DFT results

TM gives a Co-for-Ni substitution (Co_{Ni}) in LaRhNiP2 in Cmme (1-in-6 replacement) (remark: doubtful: it includes the strain energy of another functional's geometry) a ΔE_sub of -0.15 eV. mTASK predicts that a (001) film of CsLiPbSe2 (around 10 Å in thickness, indices relative to the ordered structure's axes, outermost Cs exchanged for K) has an electron affinity (EA) of 1.05 eV. r²SCAN+D4+SOC predicts that the (110) La2Sb surface in Pnma (t_film = 8.1 Å) (remark: doubtful: it includes the strain energy of another functional's geometry) has a surface energy per unit area of 0.86 J m-2. DFT (r2SCAN) gives the (100) HfV2P surface in Cmcm (t_film = 6.7 Å) a mean NN distance of 2.429 Å, a geometric slab thickness excluding atomic radii of 5.264 Å and a separation of the closest pair of atoms of 2.353 Å. DFT (r2SCAN) predicts that Ba3Pd3Ga2SiGe6 in Fmm2 has an enthalpy of formation of -0.59 eV atom⁻¹. hybrid DFT (HSE06) gives SrV4O10 in P-1 a computed gap between the highest occupied and lowest unoccupied levels of 2.686 eV and a maximum site-projected spin moment of 0.759 μB. PET-OMAD-S (machine-learned potential) gives Pb substituting for Ti in Ti2AlC MAX phase in P63/mmc (1 in 16) a ΔE_sub of 4.66 eV. DFT (r2SCAN) predicts that Al substituting for B in SrIr2B2 in Fddd (1 in 12) has a ΔE_sub of 0.68 eV. DFT (r2SCAN) predicts that a Na-for-Ta substitution (Na_{Ta}) in Ta2O5 in Cmmm (1-in-8 replacement) (remark: doubtful) has a total spin magnetic moment of the cell of 4 μB. N12-SX gives a (10-10) film of MgCd2S3 (slab thickness ca. 10 Å, Miller indices {211} referred to the underlying cubic lattice) a computed direct gap Eg,dir of 1.534 eV. SevenNet-l3i5 (machine-learned potential) predicts that a Mg-for-Ru substitution (Mg_{Ru}) in orthorhombic RuB2 (1-in-8 replacement) has a ΔE_sub of 1.25 eV. DFT (r2SCAN) predicts that a neutral Br vacancy (next to 4 Na) in Rb2Na3Br5 in C2/m (30-atom cell) has a computed widest DOS gap near the Fermi level EF of 3.441 eV and a computed gap between the highest occupied and lowest unoccupied levels of 0.483 eV.